1. potassium cerium nickel antimonide KCeNi₂Sb₂ (P3̄m1): GGA-PBE energy of formation -0.53 eV/atom
2. copper trifluoride (R3̄c): LDA energy of formation -1.53 eV/atom